DFT results

[DFT (r2SCAN)] InPtIrZr [I-4m2, #119]: Zr-4d N(EF) per eV per Zr atom = 0.13, Ir-5d N(EF) per eV per Ir atom = 0.10, Pt-5d N(EF) per eV per Pt atom = 0.084, In-5s N(EF) per eV per In atom = 0.001, In-5p N(EF) per eV per In atom = 0.071
[r²SCAN+rVV10] Ag2NaI3 [Cc, #9]: electron occupation of the 4d subshell per silver atom = 9.9, centroid of the occupied Ag 4d PDOS (E_VBM = 0) = -2.78 eV, electron occupation of the 5p subshell per iodine atom = 5.5, centroid of the occupied I 5p PDOS (E_VBM = 0) = -2.12 eV
[DFT (r2SCAN)] AlVTi2 [Fm-3m, #225]: total magnetic moment per atom = 0.44 μB per atom
[DFT (r2SCAN)] ZrMgSb [P4/nmm, #129]: reflectance at a wavelength of 450 nm = 51 %, reflectance at a wavelength of 550 nm = 46 %, reflectance at a wavelength of 633 nm = 44 %, reflectance at a wavelength of 650 nm = 44 %